Crystal	System	Theory	Remark	Quadrupole coupling C_Q of ⁷¹Ga [MHz]
low-density amorphous InGaZnO4 (4.75 g/cm³)	Ga atom (bonded to 4 O at 1.79 to 1.86 Å), pristine, quenched model 7	r²SCAN with semicore states	such values missed their lab check; a learned potential made the glass	-9.4